V_Ga near the HfO2/(110)-oriented GaAs interface, 1.1 Å into the GaAs from interface 2, the lower (110) face of GaAs against HfO2, at a site bonded to 3 As + 1 O / HSE06 (remark: one site in one model; one charge is only metastable; the defect moves or rebonds away from this site; this method missed its lab check; includes rebonding) / trap energy ET − Ev in GaAs band-edge reference, vertical transition +1 → 0: 0.76 eV / ionic relaxation energy in charge state 0 after a vertical transition from charge state +1: 0.82 eV / ΔQ between the relaxed geometries of charge states +1 and 0: 10.7 amu^½ Å